Computed values

Au7Cu2In2 in Immm, orthorhombic, (001) plane strained biaxially by +3%
functional: DFT (r2SCAN)
remark: doubtful
elastic strain energy: 10.56 meV per atom

MgMn2B2 in I4/mmm
functional: DFT (PBEsol)
crystal density: 5.267 g/cm^3
average nearest-neighbour interatomic distance: 2.073 Å
lattice constant a: 3.300 Å
unit-cell edge length c: 9.022 Å
mean bond length between the Mn site and its 4 nearest neighbours: 2.136 Å